According to HSE06, an O vacancy near the interface of amorphous SiO2 on amorphous InGaZnO4 (model 2) (3.2 Å into the amorphous InGaZnO4 from interface 1, at a site bonded to 2 Ga + 1 Zn) (remark: one site in one model; a metastable level; the glass itself may hold the carrier; a nearby site is lower; a lower state of another sort isn't counted; not converged with the cell's size; a lower structure may be missing; this method missed its lab check) has an Et − Ev (+2/+1), a-InGaZnO₄ of 2.47 eV, a thermodynamic transition level (+2/+1), energy below the conduction band minimum of amorphous InGaZnO₄ of 0.15 eV, an Et − Ev (+2/+1), a-SiO₂ of 3.93 eV and a thermodynamic transition level (+2/+1), energy below the conduction band minimum of amorphous SiO₂ of 3.54 eV.
At the HSE06 level, missing O atom near the interface of amorphous Al₂O₃ with amorphous InGaZnO₄ (5.1 Å into the amorphous Al2O3 from interface 2, at a site bonded to 3 Al) (remark: one site in one model; one charge is only metastable; this method missed its lab check) shows an Et − Ev (+1/0), a-InGaZnO₄ of 3.10 eV, a thermodynamic transition level (+1/0), energy below the conduction band minimum of amorphous InGaZnO₄ of -0.48 eV, an Et − Ev (+1/0), a-Al₂O₃ of 2.79 eV and a thermodynamic transition level (+1/0), energy below the conduction band minimum of amorphous Al₂O₃ of 2.65 eV.
At the TASK level, an O vacancy near the interface of amorphous HfO2 on amorphous InGaZnO4 (5.2 Å into the amorphous InGaZnO4 from interface 2, at a site bonded to 1 Ga + 2 In) (remark: one site in one model; one charge is only metastable; the glass itself may hold the carrier; includes a wider rearrangement of the stack; not converged with the cell's size; a lower structure may be missing; the same calculation in HSE06 missed its lab check) shows an Et − Ev (+2/+1), a-InGaZnO₄ of 2.85 eV.